First-principles data

When CaBe₂P₂ (calcium beryllium phosphide) [P-3m1] is calculated with GW (G0W0@r2SCAN), the calculated minimum direct band gap is 2.61 eV, the QP renormalization factor Z_VBM is 0.78 and the spectral weight of the quasiparticle peak at the CBM is 0.79. We ran r2SCAN+rVV10 on C₈H₁₇NSSi [P-1] and found that its calculated minimum direct band gap is 3.02 eV. When CaSnTe₂ (calcium tin telluride) [P4/mmm] is calculated with HSE, the calculated minimum direct band gap is 0.50 eV, the calculated Eg^SOC is 0.25 eV and the calculated direct gap Eg,dir with spin-orbit coupling included is 0.25 eV. When TlAuI₆ (thallium gold iodide) [P-1] is calculated with HSE, the calculated minimum direct band gap is 1.40 eV, the calculated Eg^SOC is 1.10 eV and the calculated direct gap Eg,dir with spin-orbit coupling included is 1.30 eV. When LiTl₃Co₂Cl₈ (lithium thallium cobalt chloride) [P-3m1] is calculated with HSE, the calculated minimum direct band gap is 4.30 eV and the calculated Eg^SOC is 4.18 eV. When C9H14ClNO6 [C2/c] is calculated with r2SCAN+rVV10, the calculated minimum direct band gap is 3.49 eV. When Ba4PHS2 [Imma] is calculated with HSE, the calculated minimum direct band gap is 1.36 eV and the calculated Eg^SOC is 1.35 eV. We ran HSE on KHClF [Ima2] and found that its calculated minimum direct band gap is 6.53 eV and its calculated Eg^SOC is 6.52 eV. We ran HSE on rhombohedral tricalcium silicate [R3m] and found that its calculated minimum direct band gap is 4.82 eV and its calculated Eg^SOC is 4.82 eV. When Cu₂HfTe₃ (copper hafnium telluride) [C2/m] is calculated with HSE, the calculated minimum direct band gap is 0.79 eV, the calculated Eg^SOC is 0.40 eV and the calculated direct gap Eg,dir with spin-orbit coupling included is 0.66 eV. When Bi3SeBr7 [P3m1] is calculated with HSE, the calculated minimum direct band gap is 3.08 eV, the calculated Eg^SOC is 2.10 eV and the calculated direct gap Eg,dir with spin-orbit coupling included is 2.24 eV. When LaYTe3 [Pnma] is calculated with r2SCAN+rVV10, the calculated minimum direct band gap is 0.46 eV and the calculated Eg^SOC is 0.22 eV. We ran HSE on Ba₂AgBiO₆ (barium silver bismuth oxide) [C2/m] and found that its calculated minimum direct band gap is 1.97 eV, its calculated Eg^SOC is 1.60 eV and its calculated direct gap Eg,dir with spin-orbit coupling included is 1.98 eV. When K2Tl(HF2)F4 [P-1] is calculated with HSE, the calculated minimum direct band gap is 5.12 eV, the calculated Eg^SOC is 4.84 eV and the calculated direct gap Eg,dir with spin-orbit coupling included is 5.11 eV. When C₂FeK₂O₆ [C2/m] is calculated with HSE, the calculated minimum direct band gap is 3.91 eV. When F₆HSb [C2/m] is calculated with HSE, the calculated minimum direct band gap is 7.08 eV, the calculated Eg^SOC is 6.79 eV and the calculated direct gap Eg,dir with spin-orbit coupling included is 7.09 eV.